First-principles data

* Si2N2O (Cmc21), P on Si's site next to interstitial H, in its lowest form at each charge: r2SCAN (remark: not checked against measurements) transition level above valence band (0/-2) 4.52 eV, pressure coefficient of the transition level's height above the valence band (0/-2) 68 meV/GPa, pressure coefficient of the transition level's depth below the conduction band (0/-2) -2 meV/GPa
* In on P's site in free-standing monolayer phosphorene: dielectric-dependent range-separated hybrid r2SCAN (remark: such values missed their lab check) transition level above valence band (0/-1) 1.79 eV, transition level below conduction band (0/-1) 0.36 eV, transition level relative to the vacuum level (0/-1) -3.97 eV
* wurtzite aluminium nitride, substitutional platinum impurity at the aluminum site, net spin moment: 2 μB for charge +1, 3 μB for charge 0: r2SCAN (remark: this method missed its lab check) transition level above valence band (+1/0) 1.18 eV, transition level below conduction band (+1/0) 3.72 eV
* rutile GeO2 (P42/mnm), Tc on Ge's site, net spin 2 μB at charge +1 and 3 μB at charge 0: r2SCAN (remark: this method missed its lab check) transition level above valence band (+1/0) 0.74 eV, transition level below conduction band (+1/0) 1.76 eV